Simulation summary

Q: What does r2SCAN+rVV10 with independent particles and HSE06's gap, at 589 nm give for tetragonal Li₂BaSnS₄ (space group I4̄2m)?
A: The birefringence at 589 nm (if below the direct band gap) is 0.022 and the index of refraction at λ = 589 nm (if hν is below the direct bandgap) is 2.26.

Task: estimate the r2SCAN+rVV10 result for Mg2C3 (space group Pnnm).
Answer: density 2.26 g/cm^3, formation energy ΔEcp relative to the most competing phases 61 meV atom⁻¹ and cohesive energy 5.29 eV per atom
When it is measured, the density is 2.204 g/cm³ (X-ray).

Q: What does DFT-r2SCAN give for La8BiSe7 (space group Fm-3m)?
A: The average interband ε2 from 800 to 2500 nm is 12.6, the average 700–1350 nm optical absorption per particle volume for a small spherical nanoparticle in water is 24.0 μm² per μm³ and the average 400–700 nm optical absorption per particle volume for a small spherical nanoparticle in water is 20.7 μm² per μm³.

Q: What does DFT-r2SCAN give for NdScTe2 (space group R-3m)?
A: The density is 6.43 g/cm^3, the formation energy ΔEcp relative to the most competing phases is 47 meV atom⁻¹ and the Fermi-level density of states is 0.65 per eV per atom.

Q: What does DFT-PBEsol give for orthorhombic TlSbO₂ (space group Pbcm)?
A: The mean atomic volume is 20 Å3/atom.

Task: estimate the DFT-r2SCAN result for triclinic CrFeAl₄ (space group P1).
Answer: G 53 GPa and modulus of elasticity in tension 137 GPa

Q: What does Boltzmann equation in the hybrid HSE06 give for Li3Ti4SbO12 (space group R3) (temperature: 300)?
A: The Tr(κph)/3 at 300 K at the HSE06 level is 4.2 W/(m K), the lowest directional lattice thermal conductivity at 300 K from the Boltzmann transport equation with HSE06 is 3.90 W/(m K), the ratio of largest to smallest principal lattice thermal conductivity at 300 K from the phonon Boltzmann equation at the HSE06 level is 1.11, the average fractional linewidth Γ/ω at T = 300 K from the HSE06 phonon BTE is 2.80 % and the relative weight of the Wigner coherence term in κ_lat at 300 K (BTE with the HSE06 hybrid functional) is 19.69 %.

Q: What does DFT-r2SCAN give for rhombohedral GaSiAsSe (space group R3m)?
A: The high-frequency dielectric constant ε∞ (r2SCAN) is 8.12.

Q: What does DFT-r2SCAN give for the (101) surface of Cs3TlSb2 (space group C2/m)?
A: The valence band maximum below the vacuum level is 2.6 eV.

Q: What does r2SCAN+rVV10 give for the orthorhombic NaAlBiSb₃(102) surface (space group Pnma)?
A: The surface energy σ is 0.6 J/m².

Task: estimate the DFT-r2SCAN result for AuBe2 (space group P63/mmc).
Answer: bulk elastic modulus 160 GPa

Task: estimate the r2SCAN+rVV10 result for tetragonal Cu₂MgSiTe₄ (space group I4̄2m).
Answer: bulk elastic modulus 55 GPa

Task: estimate the DFT-r2SCAN result for monoclinic Pd₆Au₂O₉ (space group C2/c).
Answer: density 8.72 g/cm^3, cohesive energy 3.77 eV per atom and Fermi-level density of states 0.105 per eV per atom

Task: estimate the DFT-r2SCAN result for the orthorhombic Li₂Pd₂H₃(021) surface (space group Cmmm).
Answer: WF 4.2 eV

Q: What does DD-r2SCANH with spin-orbit coupling give for tetragonal Ba₄GaSb₃O₁₂ (space group I4₁/amd)?
A: The calculated energy band gap is 1.4 eV.

Task: estimate the r2SCAN+rVV10 result for the hexagonal Rh₃InBi₂(202̄1) surface (space group P6/mmm).
Answer: WF 4.4 eV

Q: What does Boltzmann equation in PET-MAD, on a structure that the potential relaxed and DFT didn't give for cubic LiTiPdIn (space group F4̄3m) (temperature: 300)?
A: The off-diagonal share of the lattice thermal conductivity at 300 K in an MLIP-based BTE calculation is 4.36 %, the four-phonon scattering rate normalized to the total rate for heat-carrying phonons at 300 K (BTE with MLP force constants) is 10.2 %, the cutoff MFP giving half of the total lattice thermal conductivity at 300 K by the BTE with a machine-learned force field is 29.4 nm, the κ_lat (a axis, 300 K, MLIP-BTE) is 4.94 W/(m K), the lattice contribution to the thermal conductivity along b at 300 K (Boltzmann transport, ML interatomic potential) is 4.94 W/(m K) and the lattice thermal conductivity along [001] at 300 K obtained by solving the BTE with MLIP force constants is 4.94 W/(m K).

Task: estimate the HSE06, with r2SCAN's spin-orbit correction result for orthorhombic ordered Ga₀.₅Al₀.₅N (space group Pmc2₁) (wavelength: 193, thickness: 2000, diameter: 80, bias: 5, gap: HSE06, bands: semilocal).
Answer: calculated bandgap of the photodiode absorber 4.37 eV

Task: estimate the DFT-r2SCAN result for tetragonal ScMnCo₄Al₂ (space group P4/mmm).
Answer: highest magnetic moment on any atom 3.20 Bohr magnetons, saturation magnetisation μ_0M_s 0.00 T, absolute value of the spin polarization at EF 0.00 % and energetic preference for ferromagnetism over the lowest-lying alternative ordering -15.5 meV per magnetic atom

Task: estimate the DFT-r2SCAN result for CuWMoO7 (space group C2).
Answer: net magnetic moment μ 0.0 Bohr magnetons per atom

Q: What does HSE06+D3 give for tetragonal AgHg₂GaTe₄ (space group I4̄)?
A: The calculated smallest direct band-gap energy Eg,dir is 0.62 eV, the calculated E_gap with SO coupling is 0.34 eV, the density is 7.23 g/cm^3 and the formation energy ΔEcp relative to the most competing phases is 8 meV atom⁻¹.

Q: What does DFT-HSE06 give for CuB3SeS3 (space group C2/m) (temperature: 300)?
A: The c-axis κl at T = 300 K obtained by solving the BTE at the HSE06 level is 3.40 W/(m K).

Q: What does Boltzmann equation in r2SCAN give for tetragonal garnet CaGeO₃?
A: The Wigner coherence term as a fraction of the total lattice thermal conductivity at 300 K (r2SCAN, Boltzmann transport) is 17.41 % and the average frequency-normalised phonon broadening at 300 K at the r2SCAN level is 1.4 %.

Task: estimate the DFT-HSE06 result for hexagonal ZnWN₂ (space group P6₃mc).
Answer: calculated energy band gap 0.6 eV